amorphous SiO2 with a methylated surface, used as a model of SiOCH, having 2.8 Si-CH3 and 1.4 OH per square nanometer, acetone adsorbed, supercell area 1.45 nm², p_gas = 10 Pa by transition-state theory on r²SCAN+rVV10 (remark: not checked against measurements; one patch of a glass that a learned potential made; the slab may have a lower form) => base-10 logarithm of the equilibrium fractional coverage of the intact adsorbate at 250 °C, without reactions -5.4